Calculated properties

Crystal; Space group; System; Functional; Result
Ga2Sb2Se3Te3; P2/m; -; HSE06+D3(BJ); density of states within about 0.2 eV of the Fermi level 0.298 states/eV per atom
Hf2TaW6; C2/m; -; HSE06 hybrid DFT; density of states within about 0.2 eV of the Fermi level 0.629 states/eV per atom
copper titanium antimonide (CuTi2Sb3); #115; -; mBEEF; density of states within about 0.2 eV of the Fermi level 0.733 states/eV per atom
scandium magnesium zinc oxide (Sc6MgZnO2); #225; +1.6% biaxial strain in the (110) plane; HSEsol; "density of states within about 0.2 eV of the Fermi level 0.407 states/eV per atom; energy relative to the unstrained cell 6.344 meV/atom; mean in-plane stress, positive in tension 3.670 GPa"
NbMo2Se4Te2; #187; +1.6% uniaxial strain along [11-20], other dimensions held; TM; "density of states within about 0.2 eV of the Fermi level 0.425 states/eV per atom; spin polarisation near the Fermi level 2.57 %; largest spin moment on one atom 0.226 μB"
Ba2ZnAg3Sn4 intermetallic; #115; -; WC; density of states within about 0.2 eV of the Fermi level 0.449 states/eV per atom
Ti4C3O; #65; -; HSE06 hybrid DFT; density of states within about 0.2 eV of the Fermi level 0.230 states/eV per atom
Mo3Rh2Cu3 intermetallic; #155; -; MS1; density of states within about 0.2 eV of the Fermi level 0.751 states/eV per atom
TiRh2Al5; Cm; on the lattice of TiNi2Al5; AM05; density of states within about 0.2 eV of the Fermi level 0.532 states/eV per atom
Y2RePt3Si4; P-4m2; +4.5% biaxial strain in the (001) plane; GGA-PBEsol; "density of states within about 0.2 eV of the Fermi level 0.405 states/eV per atom; energy relative to the unstrained cell 51.41 meV/atom; mean in-plane stress, positive in tension 10.48 GPa"
Zr2InN MAX phase; -; -; LAK; density of states within about 0.2 eV of the Fermi level 0.406 states/eV per atom
1T-titanium diselenide; -; -1.5% uniaxial strain along [1-100]; MS2; "density of states within about 0.2 eV of the Fermi level 0.226 states/eV per atom; mean Fermi velocity 3.536 10⁵ m/s"